DFT results

Calculations on a surface Hf atom (bonded to 6 O, and to O of the adsorbate; 1.6 Å below the adsorbate-free surface's top heavy atom; one of 2 alike) beside the adsorbed product of the step O-H* + Hf(OMe)4 → O-Hf(OMe)3* + MeOH on hydroxylated monoclinic HfO2(-111), with 2.3 terminal OH and 2.3 bridging OH per nm² (coverage 0.76 per nm²) with r2SCAN+rVV10 (remark: the product may have lower forms) yield a shortest Hf–O bond of 2.02 angstrom, a longest Hf–O bond length of 2.23 angstrom and a substrate–adsorbate bond distance d(Hf–O) of 2.19 angstrom.